First-principles data

According to harmonic transition-state theory on rev-vdW-DF2, the reaction PH2* → PH* + H* on Rh(211) (remark: this method missed its lab check on barriers; no saddle, as the path falls straight to the products) has a log10 kf(200 °C) in s⁻¹ of 11.8, a log10 kf(300 °C) in s⁻¹ of 11.9, a log10 kf(400 °C) in s⁻¹ of 11.9 and a lg(k_rev/s⁻¹) at 300 °C, site-normalised, unit coverages of -0.4.
At the harmonic transition-state theory on rev-vdW-DF2 level, cyclo[C(CHCH3)CCHCHCH]* + O* → cyclo[C(CHCH2)CCHCHCH]* + OH* on Ru(10-15) (remark: this method missed its lab check on barriers) shows a log10 of the forward rate coefficient in s⁻¹ per surface site at 200 °C, for unit coverages of the reactants of 3.9, a log10 of the forward rate coefficient in s⁻¹ per surface site at 300 °C, for unit coverages of the reactants of 5.4, a log10 of the forward rate coefficient in s⁻¹ per surface site at 400 °C, for unit coverages of the reactants of 6.4 and a lg(k_rev/s⁻¹) at 300 °C, site-normalised, unit coverages of 3.2.
At the harmonic transition-state theory on r2SCAN+rVV10//rev-vdW-DF2 level, the loss of one O atom from adsorbed O3 to the Ir(211) surface, leaving O2* and O* (remark: the same calculation in rev-vdW-DF2 missed its lab check on barriers; a stray imaginary mode, so a lower structure may lie near; it probably has a faster way to split; no saddle, as the path falls straight to the products) shows a log10 kf(200 °C) in s⁻¹ of 12.2, a log10 kf(300 °C) in s⁻¹ of 12.2 and a log10 kf(400 °C) in s⁻¹ of 12.2.
At the harmonic transition-state theory on r2SCAN+rVV10//rev-vdW-DF2 level, the reaction Mo((CH3)3CN)2(N(CH3)2)2* + H* → Mo((CH3)3CN)2(N(CH3)2)* + HN(CH3)2* on Mo(110) (remark: the same calculation in rev-vdW-DF2 missed its lab check on barriers; only an estimate, as no saddle converged) shows a log10 of the forward rate coefficient in s⁻¹ per surface site at 200 °C, for unit coverages of the reactants of -5.8, a log10 of the forward rate coefficient in s⁻¹ per surface site at 300 °C, for unit coverages of the reactants of -2.4, a log10 of the forward rate coefficient in s⁻¹ per surface site at 400 °C, for unit coverages of the reactants of 0.0 and a lg(k_rev/s⁻¹) at 300 °C, site-normalised, unit coverages of -5.4.